First-principles data

compound, system, theory, shortest bond length from Ti to the ligand's phosphoryl O [Å], longest bond length from Ti to the ligand's phosphoryl O [Å], bond length from Ti to hydroxide [Å], bond length from Ti to water [Å]
aqueous [Ti(HPO4)2(OH)2(H2O)]²⁻, "distorted octahedral, singlet, ligand bound by 3 phosphoryl O, protonated at phosphoryl O ×2; ligand, in any protonation state: phosphate", B3LYP-D4/C-PCM with no outer waters, 1.902, 2.086, 1.829, 2.348